| crystal | system | theory | remark | result |
|---|---|---|---|---|
| zero-bias MIM junction of FE ZrO2(001) (Pca2_1) with W(110) on both sides | 8 cation planes thick, bcc W strained to fit the film, abrupt single-domain model, polarization counted from cubic fluorite, with 1/2 H added for each outermost cation at its top interface, polarized toward the top interface | LDA on r²SCAN+rVV10 geometries | the same calculation in HSE06 missed its lab check | electron Schottky barrier height with polarization pointing away from the interface 1.27 eV; electron Schottky barrier height with polarization pointing toward the interface 1.41 eV; Schottky barrier for holes Φ_Bp (P away from the contact) 2.54 eV; p-type Schottky barrier with polarisation pointing towards the interface 2.40 eV |
| short-circuited TaN(111)/ZrO2(100)/TaN(111) heterostructure with Ta-terminated TaN and with ZrO2 in the tetragonal P42/nmc phase | 8 cation planes thick, polar-phase lattice imposed, pseudocubic Miller indices, fourfold axis in the interface plane along the polar phase's long axis, rock-salt TaN strained to the film, atomically sharp single-domain model | PBEsol on r²SCAN+rVV10 geometries | the same calculation in HSE06 missed its lab check; an electrode reconstructed; a band edge may be pinned at the Fermi level | average electron Schottky barrier of the top and bottom interfaces 0.35 eV; mean VBO of the two electrode interfaces (E_F − E_V) 3.70 eV |
| zero-bias MIM junction of FE ZrO2(111) (Pca2_1) with Ru(0001) on both sides | 6 cation planes thick, hcp Ru strained to fit the film, abrupt single-domain model, polarization counted from cubic fluorite, with 1/2 O removed for each outermost cation at its top interface, polarized away from the top interface | PBEsol on r²SCAN+rVV10 geometries | the same calculation in HSE06 missed its lab check | electron Schottky barrier height with polarization pointing away from the interface 1.20 eV; electron Schottky barrier height with polarization pointing toward the interface 1.56 eV; Schottky barrier for holes Φ_Bp (P away from the contact) 2.59 eV; p-type Schottky barrier with polarisation pointing towards the interface 2.23 eV |
| a shorted capacitor of wurtzite Ga0.67Sc0.33N (0001) between V-ended VN(111) electrodes | 8 cation planes thick, ordered alloy with zigzag chains of the rarer cation, rock-salt VN strained to fit the film, single domain | r²SCAN+rVV10 | the same calculation in HSE06 missed its lab check; an interface reacted; rough, as the potential in the film isn't linear | electron Schottky barrier height with polarization pointing away from the interface 1.17 eV; electron Schottky barrier height with polarization pointing toward the interface 1.21 eV; Schottky barrier for holes Φ_Bp (P away from the contact) 2.26 eV; p-type Schottky barrier with polarisation pointing towards the interface 2.22 eV |
| FE Hf0.5Zr0.5O2(111) (Pca2_1) between (111)-oriented iridium plates with no voltage across them | 6 cation planes thick, ordered alloy, fcc Ir strained to fit the film, abrupt single-domain model, polarization counted from cubic fluorite, with 1 O added for each outermost cation at its top interface, polarized toward the top interface | HSE06 band edges on the r²SCAN+rVV10 line-up | this method missed its lab check | electron Schottky barrier height with polarization pointing away from the interface 2.64 eV; electron Schottky barrier height with polarization pointing toward the interface 3.59 eV; Schottky barrier for holes Φ_Bp (P away from the contact) 3.11 eV; p-type Schottky barrier with polarisation pointing towards the interface 2.16 eV |
| a shorted capacitor of polar (Pca21) Hf0.5Zr0.5O2 (111) between Ru(0001) electrodes | 6 cation planes thick, ordered alloy, hcp Ru strained to fit the film, abrupt single-domain model, polarization counted from cubic fluorite, with In in place of all the outermost cations and 1/2 O removed for each outermost cation at its top interface, polarized away from the top interface | r²SCAN+rVV10 | the same calculation in HSE06 missed its lab check | electron Schottky barrier height with polarization pointing away from the interface 2.67 eV; electron Schottky barrier height with polarization pointing toward the interface 2.01 eV; Schottky barrier for holes Φ_Bp (P away from the contact) 1.87 eV; p-type Schottky barrier with polarisation pointing towards the interface 2.53 eV |
| ferroelectric orthorhombic (Pca2_1) HfO2 (001) film sandwiched between short-circuited VO2-terminated SrVO3(001) electrodes | 8 cation layers thick, cubic perovskite SrVO3 electrodes strained to the film, abrupt single-domain model, P relative to cubic fluorite | PBEsol on r²SCAN+rVV10 geometries | the same calculation in HSE06 missed its lab check; the electrode is strained by up to 7.2%; an electrode reconstructed; sensitive to spin | electron Schottky barrier height with polarization pointing away from the interface 2.09 eV; electron Schottky barrier height with polarization pointing toward the interface 2.91 eV; Schottky barrier for holes Φ_Bp (P away from the contact) 2.33 eV; p-type Schottky barrier with polarisation pointing towards the interface 1.51 eV |
| MFM capacitor at V = 0 (film: Pca21 Hf0.5Zr0.5O2 (001), both electrodes: RuO2 (100) with O termination) | 10 cation planes thick, ordered alloy, rutile RuO2 strained to fit the film, abrupt single-domain model, polarization counted from cubic fluorite | PBEsol with a finer k-mesh on r²SCAN+rVV10 geometries | the same calculation in HSE06 missed its lab check; sensitive to spin | electron Schottky barrier height with polarization pointing away from the interface 3.10 eV; electron Schottky barrier height with polarization pointing toward the interface 1.64 eV; Schottky barrier for holes Φ_Bp (P away from the contact) 0.92 eV; p-type Schottky barrier with polarisation pointing towards the interface 2.38 eV |